| Formula | Symmetry | Method | Phonon energy below which half of the resistivity at 77 K lies [meV] |
|---|---|---|---|
| Hf2RhAu3 intermetallic | P4mm | r2SCAN | 6.8 |
| Sc2Ga2Te | R-3m | r2SCAN | 17 |
| scandium tin boride (Sc3SnB) | Pm-3m | PBEsol + SOC | 20 |
| iridium boride (IrB) | Cmcm | PBEsol + SOC | 10 |
| RuSn2 intermetallic | I4/mcm | PBEsol + SOC | 8.9 |
| A15 Nb3Sb | - | PBEsol + SOC | 20 |
| lanthanum cobalt germanide (LaCoGe3) | I4mm | r2SCAN | 15 |
| Pd2AgZn | P4/mmm | r2SCAN | 12 |
| Y4AsPSe2 | P2/m | r2SCAN | 16 |
| HfRh3Zn2 intermetallic | P-3m1 | PBEsol + SOC | 14 |
| HoB2C2 | P4/mbm | r2SCAN | 14 |
| ZrTaC2 | R-3m | PBEsol + SOC | 17 |
| YPt2In intermetallic | P63/mmc | r2SCAN | 10 |
| HfCuGe | I4/mmm | r2SCAN | 14 |
| lutetium nickel germanide (LuNi2Ge2) | I4/mmm | r2SCAN | 9.7 |
| praseodymium aluminum silicide (PrAl2Si2) | P-3m1 | r2SCAN | 12 |